DFT results

When an I atom (in H2ISi; bonded to Si) of reacted SiH2I2 (split into FH2ISi (with F from the slab, with no bond to the surface) and I (on Ti)) on anatase TiO₂(101) fluorinated to 5.2 terminal and 5.2 bridging F per nm² (θ = 0.86 nm⁻²) is calculated with r2SCAN+rVV10 (remark: other products may be lower), the interatomic distance between bonded I and Si atoms is 2.43 Å and the height above the topmost non-hydrogen atom of the adsorbate-free surface is 2.0 Å. We ran r2SCAN+rVV10 on an I atom (in H2ISi; bonded to Si) of reacted SiH2I2 (split into FH2ISi (with F from the slab, with no bond to the surface) and I (on Zn)) on fluorinated w-ZnO(10-10), 11.9 F nm⁻² (θ = 0.75 nm⁻²) (remark: the surface is metastable, as it has a lower form; other products may be lower) and found that its interatomic distance between bonded I and Si atoms is 2.43 Å and its height above the topmost non-hydrogen atom of the adsorbate-free surface is 3.1 Å.